DFT results

[MACE-MPA-0 (machine-learned potential)] VSnSe4 [C2/m, No. 12] (remark: doubtful: it includes the strain energy of another functional's geometry): formation energy from the elements = -0.48 eV per atom
[PET-MAD-S 1.6+D3(BJ) (machine-learned potential)] Nb2AsP [C2, No. 5]: formation energy from the elements = -0.98 eV per atom
[WC] MgTiAu4 [Cmmm, No. 65] (remark: doubtful: it includes the strain energy of another functional's geometry): formation energy from the elements = -0.51 eV per atom
[rVV10] Zr2SeTe2S [Cm, No. 8]: formation energy from the elements = -1.17 eV per atom
[MS-PBEl] stannite Ag2ZnSnS4: formation energy from the elements = -0.30 eV per atom
[OFR2] CsRb2Au3SbAs [R3m, No. 160]: formation energy from the elements = -0.51 eV per atom
[r²SCAN-L] Ti3Ru [Fm-3m, No. 225] (remark: doubtful: it includes the strain energy of another functional's geometry): formation energy from the elements = -0.35 eV per atom
[r2SCAN] CsRbK2Ca4Sb4 [I4mm]: formation energy from the elements = -0.99 eV per atom
[LDA] Ti4InC2P [P-6m2] (remark: doubtful: it includes the strain energy of another functional's geometry): formation energy from the elements = -0.94 eV per atom
[vdW-DF3-opt1] Ca5PdAu4 [P4/mmm, No. 123] (remark: doubtful: it includes the strain energy of another functional's geometry): formation energy from the elements = -0.81 eV per atom
[MACE-MPA-0 (machine-learned potential)] PdAu2Sn4 [C2/m, No. 12]: formation energy from the elements = -0.26 eV per atom
[HSE06] Zr3GaN [Cmcm, No. 63] (remark: doubtful: it includes the strain energy of another functional's geometry): formation energy from the elements = -1.17 eV per atom
[MACE-MPA-0 (machine-learned potential)] KLaNb2O6 [I-42m, No. 121]: formation energy from the elements = -2.80 eV per atom
[HSE06] Ca4Ag2InGa [R-3m, No. 166] (remark: doubtful: it includes the strain energy of another functional's geometry): formation energy from the elements = -0.35 eV per atom
[PBEsol] InAlPSb [P3m1, No. 156]: formation energy from the elements = -0.18 eV per atom
[PBEsol] MgMn4ZnSe6 [Amm2, No. 38]: formation energy from the elements = -0.40 eV per atom
[PBEsol] KCl2 [C2/m, No. 12]: formation energy from the elements = -1.40 eV per atom
[HSE06] InSn2Te4 [I-42d, No. 122] (remark: doubtful: it includes the strain energy of another functional's geometry): formation energy from the elements = -0.25 eV per atom
[SevenNet-l3i5 (machine-learned potential)] Co4Pt4NiRh5 [Pm, No. 6]: formation energy from the elements = 0.02 eV per atom
[vdW-DF-cx] CsRbSn4Br10 [I422, No. 97]: formation energy from the elements = -1.42 eV per atom
[r²SCAN+SOC] Pd2AsTe [P-6m2, No. 187]: formation energy from the elements = -0.29 eV per atom
[r2SCAN] Zr2Mo2C3 [R3m, No. 160]: formation energy from the elements = -0.44 eV per atom
[HSE06] Cu6BiSbTe8 [Amm2, No. 38] (remark: doubtful: it includes the strain energy of another functional's geometry): formation energy from the elements = -0.14 eV per atom
[r²SCAN+D4+SOC] Ba4SrAu [P21/m] (remark: doubtful: it includes the strain energy of another functional's geometry): formation energy from the elements = -0.21 eV per atom